DFT results

r2SCAN meta-GGA predicts that Ca-doped Rh at 800 K has a free energy of segregation to grain boundaries of -1.232 eV, a segregation energy at the deepest site of -1.516 eV and a volume added per dissolved atom of 7.423 Å³. r2SCAN meta-GGA predicts that Ni-doped Ru at 700 K has a free energy of segregation to grain boundaries of -0.362 eV, a segregation energy at the deepest site of -0.709 eV and a volume added per dissolved atom of -2.390 Å³.